Calculated properties

Formula	Space group	System	Theory	Remark	Result
the reaction AlH(N(CH3)2)* → AlH* + N(CH3)2* on Al/Sc-terminated Al3Sc(111)	-	-	RPBE//rev-vdW-DF2	this method puts whole depositions too far uphill	ΔE of reaction with adsorbates at infinite separation 0.37 eV
gaseous Os(OH)4	-	name: tetrahydroxoosmium	binary-encounter-Bethe (BEB) theory on Hartree-Fock orbitals with an ωB97M-V threshold	not checked against measurements; its ionization threshold is unsure; Hartree-Fock's electronic state may differ from DFT's; a ground state's spin is unsure	k_ion (Maxwellian electrons, k_BT = 2 eV) 1.4e-16 m³/s; k_ion (Maxwellian electrons, k_BT = 3 eV) 1.3e-15 m³/s; k_ion (Maxwellian electrons, k_BT = 5 eV) 1e-14 m³/s; k_ion (Maxwellian electrons, k_BT = 10 eV) 6.2e-14 m³/s
amorphous SiO2 after drying, with 1.4 free OH/nm² and exposed, strained Si centers	-	C atom (in C4H10O3P; bonded to 3 H and C) of reacted BuPO3H2 (split into C4H10O3P (on Si) and H (on O)), areal coverage of 0.69 per square nanometer	PBEsol ΔSCF on r²SCAN+rVV10 geometries	its lab check passed, but had no case like this; one small patch, and a learned potential made the glass; the surface is metastable, as it has a lower form; other products may be lower	C 1s XPS peak position on a binding-energy scale zeroed at the adsorbate-free surface's vacuum level and calibrated with one measured line 290.40 eV
gaseous Co(SiH3)(CO)4	-	-	PBE0-D3(BJ)	-	magnitude of the dipole moment 0.40 D; HOMO level -7.75 eV; calculated H-L gap 6.48 eV; vibrational zero-point energy 157.3 kJ/mol; S°_298 446 J/(mol K); calculated harmonic wavenumber of the strongest IR absorption band 2119 cm-1
monoclinic HfO2(001) between Ti3AlC(001) electrodes	-	Al atom (bonded to 1 O at 1.90 Å and 7 Ti at 2.73 to 3.10 Å; in the electrode's outer plane) in a stack	LAK ΔSCF on r²SCAN geometries	atoms' shifts narrowly missed their lab check; one small model of the interface; the stack's own moments are left out; the frozen core made Al's shifts 12% off in test molecules	shift in Al 2p binding energy from its average over the electrode's interior aluminum atoms 0.70 eV
C	Fd-3m	Mg on C's site, charge +1, 3 unpaired electrons, no free-carrier scattering, 1e20 defects/cm³	PBEsol (partly with r²SCAN force constants) + T-matrix and Boltzmann transport	the same calculation in r2SCAN missed its lab check on dopants that give free carriers; leaves out scattering by the defect's spin or reorientation; from a small supercell, whose images affect the defect strongly	κ_lat at 300 K with the defects modeled as pure mass disorder 1230 W m⁻¹ K⁻¹; phonon thermal conductivity at 300 K with defect-induced force-constant changes but no mass difference 654 W m⁻¹ K⁻¹
clean Si(001)-2×1, with its top layer of Sb	-	neutral As atom on Si's site, 2.36 nm² cell	rev-vdW-DF2//r²SCAN+rVV10	r2SCAN+rVV10 missed its lab check; includes a rearrangement of the surface	E_seg, 9th → 3rd layer, under a dimer row (negative if favorable) 0.02 eV
β-Si3N4(0001) with 6.0 NH2 and 6.0 NH per nm²	-	N atom (in C2H10HfN3; bonded to 2 C and Hf; accepting an H bond from N) of the adsorbed product of the step N-Hf(NH2)(NMe2)2* + NH3 → N-Hf(NH2)2(NMe2)* + HNMe2 (earlier: Hf(NMe2)4 binds at N-H and loses NMe2 as HNMe2, then NH3 replaces the grafted group's NMe2 with NH2, releasing HNMe2), coverage 0.67 per nm²	HSE06 ΔSCF on r²SCAN+rVV10 geometries	its lab check passed, but had no case like this; the product may have lower forms	N 1s XPS peak position on a binding-energy scale zeroed at the adsorbate-free surface's vacuum level and calibrated with one measured line 401.26 eV; N 1s binding energy shift relative to the substrate peak 0.83 eV
dissociation of gaseous SiHClBrI⁺ into SiClBrI and H⁺	-	-	ωB97M-V//ωB97X-D3(BJ)	not checked against measurements	fragmentation energy at 0 K 7.47 eV
polar orthorhombic (Pca21) HfO2 with Si on 6.25% of the cation sites	-	(001) film at 0% biaxial strain, one quasi-random Hf30Si2O64 cell, uniform polarization reversal with oxygen crossing the cation planes, through Pbcm	PBEsol	the same calculation in r2SCAN+rVV10 missed its lab check; real films switch at far lower fields	theoretical intrinsic coercivity from the steepest slope of the polarization-reversal path, forward 20.8 MV/cm; homogeneous-switching coercive field from the path's steepest slope, backward 20.8 MV/cm
surface-bound SiFI2 on silicon-terminated NbSi2(10-12)	-	-	rev-vdW-DF2	some starts fell apart, so it may be short-lived	adsorbate net charge from Bader charge analysis -0.43 e; ΔΦ (after minus before adsorption) at one adsorbate per 1.53 nm² 0.12 eV; wavenumber of the stiffest harmonic adsorbate mode 797 cm-1
gaseous In(OAc)3	-	name: tris(acetato)indium	binary-encounter-Bethe (BEB) theory on Hartree-Fock orbitals with an ωB97M-V threshold	not checked against measurements	total ionisation cross section σ_ion for 100 eV electrons 23.2 Å²; total ionisation cross section σ_ion for 200 eV electrons 20.0 Å²; total ionisation cross section σ_ion for 500 eV electrons 12.6 Å²; total ionisation cross section σ_ion for 1000 eV electrons 7.85 Å²
aqueous cleavage of the Si-Si bond of Si(OSiH3)3-SiH3 (a cluster model of silicon under its native oxide) by HF	-	1 M etchant, 3 more waters treated explicitly, associative channel	ωB97M-V/C-PCM//B3LYP-D4	this method missed its lab check	product-complex free energy at 25 °C, referenced to the free reactants -94.9 kJ/mol
Sr5Ti4O13 (Ruddlesden-Popper)	-	(001) film at +2% biaxial strain, space group Cmc21, the ideal Ruddlesden-Popper cell's axes a ≤ b	PBEsol	not checked against measurements	length of lattice vector a 3.964 Å; lattice constant b 3.964 Å; unit-cell dimension c 35.280 Å; V per formula unit 277.12 Å³; average bond angle at the anions bridging octahedra 170.9 degrees
vacancy-compensated Ca-doped Pca2₁ HfO2, Ca on 3.12% of cation sites and vacancies on 1.56% of O sites	-	(001) film with ε_xx = ε_yy = -2% in the film plane, one quasirandom Hf31CaO63 supercell, monodomain, index 1 for the long axis, index 3 for the polarization direction relative to fluorite	PBEsol	not checked against measurements	elastic tensor component C44 90 GPa; elastic tensor component C55 94 GPa; elastic tensor component C66 136 GPa
GaN(10-10) with full NH2 coverage of the surface Ga sites and full H coverage of the surface N sites (one per site)	-	reaction N-H* + N-GaMe2* → (N)2GaMe* + CH4 (later ligand exchange; following N-H* + GaMe3 → N-GaMe2* + CH4; the grafted Ga is bonded to one N and one NH2 of the surface), surface supercell of 0.99 nm²	RPBE//r²SCAN+rVV10	not checked against measurements	best-site reaction energy, products separated -0.13 eV